Computed values

tetragonal ordered W0.625Mo0.375(110) surface (space group P4/mmm, No. 123), 8.9 Å thin film by r²SCAN → surface formation energy 3.37 J m⁻²
tetragonal YAgS2(001) surface (space group P-421m, No. 113), 16.3 Å thin film by HISS (remark: doubtful: it includes the strain energy of another functional's geometry) → surface formation energy 0.65 J m⁻²
Sc8RuCu2 (space group C2/m), (110) surface, 8.9 Å film by HSE (remark: doubtful: it includes the strain energy of another functional's geometry) → surface formation energy 1.58 J m⁻²
Pd6Cu2Ge (space group C2/m), (001) surface, 15.4 Å film by HISS (remark: doubtful: it includes the strain energy of another functional's geometry) → surface formation energy 1.57 J m⁻²
monoclinic LaYFe2CGe2(010) surface (space group Cm, No. 8), 8.0 Å thin film by HSEsol (remark: doubtful: it includes the strain energy of another functional's geometry) → surface formation energy 1.34 J m⁻²
monoclinic Hf2Ni2Zn3(100) surface (space group C2/m, No. 12), 8.2 Å thin film by DFT-LDA (remark: doubtful: it includes the strain energy of another functional's geometry) → surface formation energy 2.56 J m⁻²
tetragonal Ti3CN2(100) surface (space group P4/nmm, No. 129), 7.5 Å thin film by MACE-MPA-0 (machine-learned potential) → surface formation energy 2.88 J m⁻²
vacancy-ordered double perovskite cesium hexabromostannate(111) surface (space group Fm-3m, No. 225), 6.2 Å thin film by PET-MAD-S 1.6+D3(BJ) (machine-learned potential) → surface formation energy 0.15 J m⁻²
hexagonal bismuth (Bi) (space group P63/mmc, No. 194), (10-11) surface plane, 7.7 Å thin film by PET-OMat-S (machine-learned potential) → surface formation energy 0.47 J m⁻²; vs experiment: Bi (phase not stated): mean surface energy = 0.521 J/m² (512 K, in vacuum or argon)
trigonal Na2ThF6(11-20) surface (space group P-31m, No. 162), 11.3 Å thin film by HSE → surface formation energy 0.47 J m⁻²
trigonal AuPd2InSn2(11-20) surface (space group P-3m1, No. 164), 9.1 Å thin film by PET-MAD-S 1.6 (machine-learned potential) → surface formation energy 0.76 J m⁻²
Pt8Al (space group I4/mmm), (100) surface, 4.1 Å film by SG4 (remark: doubtful: it includes the strain energy of another functional's geometry) → surface formation energy 2.58 J m⁻²
orthorhombic NbCoGe(010) surface (space group Pnma, No. 62), 3.7 Å thin film by r²SCAN → surface formation energy 2.29 J m⁻²
YScPd (space group Pnma), (001) surface, 16.6 Å film by r²SCAN → surface formation energy 1.23 J m⁻²
YPtNi (space group P-62m), (10-10) surface, 11.7 Å film by r²SCAN+rVV10 (remark: doubtful: it includes the strain energy of another functional's geometry) → surface formation energy 1.94 J m⁻²
Cd2Zn3S3Se2 (space group Imm2), (100) surface, 6.0 Å film by r²SCAN → surface formation energy 0.48 J m⁻²
Gd2S3-type scandium oxide(100) surface, 5.6 Å thin film by GGA-PBEsol → surface formation energy 0.79 J m⁻²
tetragonal Sc4In2O(001) surface (space group I4/mmm, No. 139), 7.5 Å thin film by WC (remark: doubtful: it includes the strain energy of another functional's geometry) → surface formation energy 0.78 J m⁻²
BaLaZn2Si2 (space group P-3m1), (11-20) surface, 6.4 Å film by MACE-MPA-0 (machine-learned potential) → surface formation energy 0.92 J m⁻²
Pd3Se2 (space group Cmcm), (100) surface, 5.4 Å film by GGA-PBEsol → surface formation energy 0.69 J m⁻²
tetragonal magnesium tin nitride (MgSnN2) (space group I-42d, No. 122), (110) surface plane, 8.5 Å thin film by DFT-LDA (remark: doubtful: it includes the strain energy of another functional's geometry) → surface formation energy 1.85 J m⁻²
tetragonal CoIn2(101) surface (space group I4/mcm, No. 140), 8.4 Å thin film by GGA-PBEsol (remark: doubtful: the cells may differ in a second way, such as a distortion that only some of them made, so their differences needn't come from the stated change) → surface formation energy 1.03 J m⁻²
tetragonal LaCoSb2(101) surface (space group P4/nmm, No. 129), 4.0 Å thin film by GGA-PBEsol → surface formation energy 0.81 J m⁻²
rhombohedral ScCrAs2(11-20) surface (space group R-3m, No. 166), 3.8 Å thin film by SevenNet-l3i5 (machine-learned potential) → surface formation energy 0.86 J m⁻²
rhombohedral BaHfP2(11-20) surface (space group R-3m, No. 166), 7.8 Å thin film by r²SCAN → surface formation energy 0.80 J m⁻²
tetragonal BaLa3(110) surface (space group P4/mmm, No. 123), 7.9 Å thin film by PET-OMAD-S (machine-learned potential) → surface formation energy 0.42 J m⁻²
PuTe2 (space group P4/nmm), (001) surface, 8.7 Å film by HSE (remark: doubtful: it includes the strain energy of another functional's geometry) → surface formation energy 0.28 J m⁻²
rhombohedral Mg4IrRh3(10-10) surface (space group R-3m, No. 166), 6.3 Å thin film by r²SCAN → surface formation energy 1.99 J m⁻²
FeAuSb4 (space group P2/m), (110) surface, 12.5 Å film by MS-PBEl (remark: doubtful: it includes the strain energy of another functional's geometry) → surface formation energy 0.56 J m⁻²
trigonal ordered Ba0.5Ca0.5AuAs(11-20) surface (space group P-3m1, No. 164), 11.1 Å thin film by DFT-LDA (remark: doubtful: it includes the strain energy of another functional's geometry) → surface formation energy 0.90 J m⁻²
HgIn2PbCl4 (space group C2/m), (010) surface, 8.7 Å film by PET-OMat-S (machine-learned potential) → surface formation energy 0.12 J m⁻²
trigonal HfNbInC(11-20) surface (space group P-3m1, No. 164), 8.1 Å thin film by GGA-PBEsol → surface formation energy 2.45 J m⁻²